Computed values

Compound, Symmetry, Functional, Result
HfIr6InB, No. 216, "r²SCAN, with independent particles", "film extinction coefficient at 193 nm 2.17; real part of the film's complex refractive index at 193 nm 2.05; layer thickness d (OD = 3, λ = 193 nm) 48 nm"
Cd2Te3I2Br2, No. 11, "r²SCAN+D4 with the gap of HSE06, with independent particles", film extinction coefficient at 193 nm 1.16; real part of the film's complex refractive index at 193 nm 2.04
Mn2Ni8Ga3Al2Si, No. 160, "r²SCAN, with independent particles", "film extinction coefficient at 193 nm 2.13; real part of the film's complex refractive index at 193 nm 2.05; layer thickness d (OD = 3, λ = 193 nm) 49 nm"
Ni4Nb2O9, No. 165, "r²SCAN+U with the gap of HSE06, with independent particles", film extinction coefficient at 193 nm 1.13; real part of the film's complex refractive index at 193 nm 2.29